[GGA-PBEsol] Ti3SnO8 (P2): energy of mixing from TiO2 and SnO2 in the Pbcn structure = 13.85 meV/atom